DFT results

According to DFT-r2SCAN, Zr3SiO8 (P2/m) has a ρ of 5.124 g/cc, a nearest-neighbor distance averaged over all atoms of 1.958 angstrom, an a of 4.678 angstrom, a b of 3.155 angstrom, a lattice parameter c of 9.441 angstrom and an angle between the a and c axes of the conventional cell of 91.59 degrees.
According to DFT-PBEsol, Ba<sub>3</sub>ZrSn<sub>2</sub>O<sub>9</sub> (#123) has a ρ of 6.890 g/cc, a nearest-neighbor distance averaged over all atoms of 2.234 angstrom, an a of 4.150 angstrom, a lattice parameter c of 12.38 angstrom and an average distance from the Sn site to its 6 nearest neighbors of 2.067 angstrom.